Ca1 Mn1 Na1 O4 (space group Pnma, #62) by r2SCAN+U => calculated smallest direct gap 2.25 eV
alpha-Bi2Ti4O11 by a fit to the RPA's screening (on r2SCAN's bands) => screening wave vector 1.38 Å⁻¹
O4 Sn1 Sr2 (space group Imma, #74) by r2SCAN => ρ 5.03 g/cc, formation energy with respect to competing phases 159 meV per atom, E_coh per atom 5.08 eV per atom
Bi1 Ni1 Se1 (space group P213, #198) by Meep, on r2SCAN+rVV10 => wire grid polarizer contrast ratio at 193 nm 19.4 dB, wire-grid transmittance T at λ = 193 nm 29 %
Ca2FeIrO6 (space group P21/c) by r2SCAN => atomic volume 11.3 A^3/atom
Nb2 O11 Sr6 (space group P1, #1) by G0W0 with spin-orbit coupling => calculated bandgap energy 5.74 eV
Ga2Te5 (space group I4/m), temperature: 300 by HSE06 => HSE06 κ_ph(300 K) along the crystallographic c axis from the Peierls–Boltzmann equation 3.20 W/(m·K)
N5 Nb1 Sc4(310) surface (space group I4/m, #87) by r2SCAN => surface energy 1.45 J/m²
Ba3 O5 Si1 (space group I4/mcm, #140) by r2SCAN, harmonic => lowest Γ-point optical phonon frequency (r2SCAN, negative if imaginary) 43 cm⁻¹, max. phonon frequency at q = 0 (r2SCAN, without NAC) 898 cm⁻¹, lowest wavenumber of the cell-doubling phonons calculated with r2SCAN (negative if imaginary) 39 cm⁻¹, largest imaginary phonon frequency (r2SCAN, given as negative, 0 if none) 0 cm⁻¹, highest r2SCAN phonon frequency 955 cm⁻¹, r²SCAN mean phonon frequency 307 cm⁻¹
Hf3 N1 Zn1 (space group Cmcm, #63) by G0W0 from r2SCAN => quasiparticle band narrowing at the Fermi energy (G₀W₀ on top of r²SCAN) 1 %, width of the occupied bands in r²SCAN-based single-shot GW 7.85 eV, G0W0 quasiparticle weight at the Fermi level (r2SCAN starting point) 0.709
Al1 As1 O3 (space group Pnma, #62) by PBE0 => calculated bandgap energy 5.64 eV
B1 Ba1 K1 O3(110) surface (space group C2/m, #12) by r2SCAN => surface energy 0.49 J/m²
stannite Cu2ZnGeS4 (space group I-42m), gap: own, wavelength: 589, thickness: 500 by r2SCAN with independent particles and r2SCANh's gap => spread of the absorption onset energy E_onset between polarisations 0.32 eV, linear absorption coefficient at a wavelength of 589 nm 4.40 per μm, maximum theoretical power conversion efficiency (PCE) of a solar absorber layer 500 nm thick 28.6 %, independent-particle electronic dielectric constant 7.20 [experimental value: Cu2ZnGeS4 (phase not stated): electronic permittivity 6.3 (Sellmeier extrapolation to infinite wavelength, spectroscopic ellipsometry)]
Br2 Mo1 O2 (space group Cc, #9), temperature: 300, mass of: Br, mass: 16.0 by Boltzmann equation in r2SCAN+D4, with Br's mass set to 16 => wave-like tunneling fraction of the lattice thermal conductivity at 300 K from the Boltzmann transport equation in r2SCAN with the mass of one element altered 5.83 %, four-phonon scattering fraction for heat-carrying modes at 300 K from the Boltzmann transport equation with r2SCAN and an altered atomic mass for one element 14.0 %, κ-weighted median phonon MFP at 300 K with mass substitution on one element (Boltzmann transport, r2SCAN meta-GGA) 8.8 nm, BTE-calculated LTC along the a axis at 300 K using r2SCAN with one element assigned a different mass 0.93 W/(m·K), κ_l,b (300 K, BTE, r2SCAN, mass substitution on one element) 3.60 W/(m·K), lattice thermal conductivity along the c axis at 300 K (BTE, r2SCAN, one element's mass modified) 4.64 W/(m·K)
Au3 Ca1 Ge1 (space group P4/nmm, #129) by r2SCAN+rVV10 => transport spin polarisation P_t (negative for minority spin) 0.00 %, root-mean-square band velocity at E_F 6.12 10⁵ m/s, ħω_p (minimum over directions) 4.39 eV, resistivity–MFP product 15.9 10⁻¹⁶ Ω m², product of bulk resistivity and mean free path along the most favourable axis 13.1 10⁻¹⁶ Ω m², resistivity–mean free path product along the least favorable axis 17.8 10⁻¹⁶ Ω m²
Cs2 Se3 Sn1 (space group C2/m, #12) by HSE06 => calculated smallest direct gap 2.80 eV
Br3 In1 Sn1(11-20) surface (space group R3c, #161) by r2SCAN+rVV10 => surface energy 0.17 J/m²
Ga1 S6 Y3 (space group Cmc21, #36) by TASK => calculated TASK band gap indirectness (E_dir − E_g) 0.03 eV
Al1 Li1 Te2 (space group I-42d, #122) by r2SCAN+rVV10 => net spin moment 0.00 μB per atom
As3 Ca2 Pt7 Sc1 (space group I-4m2, #119) by the bands' velocities (r2SCAN, with PBEsol's spin-orbit correction) => ħω_p (r2SCAN, incl. any SOC correction) 2.39 eV
Bi2 Te1 (space group P-3m1, #164) by HSE06 => ρ 8.51 g/cc, formation energy with respect to competing phases 6 meV per atom
Ba1 Mn3 Ni1 O8 (space group R-3m, #166), temperature: 300 by Boltzmann equation in PET-OMat, on a structure that the potential relaxed and DFT didn't => coherence (tunnelling) conductivity normalised to total κ_L at 300 K (BTE, MLIP force constants) 2.84 %, relative contribution of four-phonon processes to the scattering of heat-carrying modes at 300 K, from the Boltzmann transport equation with a machine-learned potential 4.8 %, κ-weighted median phonon MFP (MLIP, BTE, 300 K) 30.6 nm, 300 K lattice thermal conductivity (LTC) along a from the Peierls–Boltzmann equation using a machine-learned potential 14.20 W/(m·K), MLIP-based phonon thermal conductivity in the b direction at 300 K from Boltzmann transport theory 14.20 W/(m·K), lattice thermal conductivity κ_L in the c direction at 300 K from the phonon BTE with a machine learning interatomic potential 5.27 W/(m·K)
Ge1 Na1 Sb1 Te3(10-11) surface (space group P3m1, #156) by r2SCAN => surface energy 0.23 J/m²
Ge3 Si1 Te4 (space group R3m, #160) by Boltzmann equation in r2SCAN+rVV10 => proportion of κ_L due to wave-like phonon tunnelling at 300 K (Boltzmann equation, r2SCAN) 5.17 %, ratio of the largest to the smallest principal lattice thermal conductivity at 300 K in r2SCAN with van der Waals interactions 1.45, vdW-corrected r2SCAN phonon thermal conductivity κ_ph in the direction of poorest heat conduction at 300 K 2.76 W/(m·K), mode-averaged phonon linewidth normalized by frequency at 300 K in r2SCAN with van der Waals corrections 1.6 %, mean κ_lat at T = 300 K obtained by solving the phonon Boltzmann equation with r2SCAN force constants 3.58 W/(m·K)
Y2CH(0001) surface (space group R-3m, #166) by PBEsol => surface energy 0.76 J/m²
C4 Pt1 Th6 (space group C2/m, #12) by r2SCAN+rVV10 => ΔE_f -0.45 eV per atom
Hg1 Se3 Zn2 (space group Imm2, #44), temperature: 300 by derived from AMSET without the carriers' screening of phonons (r2SCAN's bands fitted to HSE06's, with spin-orbit coupling), and from the phonons' Boltzmann equation (r2SCAN+rVV10) => ZT_max (n-type, T = 600 K, κ_ph scaled from 300 K) 0.205
LiGd2RuO6 (space group P21/c) by Boltzmann equation in r2SCAN => proportion of κ_L due to wave-like phonon tunnelling at 300 K (Boltzmann equation, r2SCAN) 10.11 %, mean phonon Γ/ω at 300 K (r2SCAN BTE) 3.07 %
Al3 Ca1 Nd1 O7 (space group Cmm2, #35) by fully quasi-harmonic phonons in HSE06 (with r2SCAN's k-mesh correction) => directionally averaged coefficient of linear thermal expansion at 300 K from HSE06 within the full quasiharmonic approximation 8.4 ppm/K
As3 Cd2 Ge2 P1 (space group C2, #5) by DD-RSH-CAM with spin-orbit coupling => calculated excess of the smallest direct bandgap over the fundamental bandgap at the DD-RSH-CAM level 0.00 eV
Al3 La1 Zn1 (space group I4mm, #107) by r2SCAN => atomic volume 20.3 A^3/atom
Al1 Cu7 (space group Fm-3m, #225) by r2SCAN => E_p,mid/E_p,max of the three principal plasma energies 1, α_sol (flat surface) 21 %, light transmittance τ_v of a layer of thickness 10 nm under daylight illumination 41 %, negative of the ratio of the real to the imaginary part of the permittivity at 633 nm 1.78, R(633 nm) 77 %, ΔR between polarizations at 633 nm 0 points